Compound; Functional; Result
freestanding 2H-phase WS2 monolayer with one W atom replaced by Nb under 2% in-plane biaxial compression; rev-vdW-DF2; most stable charge with Fermi level in mid gap -1 e
Rh on Mo's site in free-standing monolayer 2H-MoS2; dielectric-dependent range-separated hybrid r2SCAN; "most stable charge with Fermi level in mid gap 0.00 e; highest stable charge 2 e; lowest stable charge -1 e"